Simulation summary

P_Ge or P_Si substitutional defect at the CoSi2(001)/Si0.5Ge0.5(001) interface, 1.62×10¹⁴ cm⁻²
functional: r²SCAN
remark: the contact is strongly strained; an idealized interface; this method failed its lab check
energy on the Si site in the first atomic layer of CoSi2 relative to the main interface site: 0.00 eV
substitutional impurity energy on the silicon site in the second atomic plane of CoSi2, referenced to the principal interface site: 0.47 eV
substitutional impurity energy on the cobalt site in the bulk region of CoSi2, referenced to the principal interface site: 0.62 eV
substitutional impurity energy on the silicon site in the bulk region of CoSi2, referenced to the principal interface site: 0.60 eV

tetragonal IrO2(101) deposited on orthorhombic SiSe2(110)
functional: r2SCAN+rVV10
remark: this method failed a lab check: work of separation
work of separation: 0.95 J m-2

MoPt2Si3 on InGaAs2(001)
functional: r²SCAN
specific interface energy γ_i: 0.76 J m-2

hexagonal NiAs(10-10)/rhombohedral Sr2NBr(10-14) interface
functional: r2SCAN+rVV10 with HSE06 band edges
remark: this method failed a lab check: a barrier's change between two metals on one substrate
electron injection barrier: 1.89 eV
hole injection barrier: 0.99 eV